{"compound": "trigonal Cd3HgSe2Te2", "space_group": "P3m1", "method": "HSE06", "theoretical minimum direct band gap [eV]": 0.551}
{"compound": "rhombohedral SeZn", "space_group": "R3m", "method": "LDA", "theoretical minimum direct band gap [eV]": 1.056, "lab value": "SeZn (F-43m): band gap = 2.7 eV (p-type)"}
{"compound": "trigonal Mg2O4Si", "space_group": "P-3m1", "system": "+0.5% biaxial strain in the (0001) plane", "method": "DSH", "theoretical minimum direct band gap [eV]": 8.768, "lab value": "unstrained Mg2O4Si (forsterite, Pnma): optical gap = 7.5 eV (single crystal, onset of absorption, possibly excitonic, band gap may be higher, optical transmission)"}
{"compound": "rhombohedral CdMg2O4Zn", "space_group": "R3m", "system": "+2% uniaxial strain along [0001]", "method": "LDA (VWN)", "theoretical minimum direct band gap [eV]": 1.359}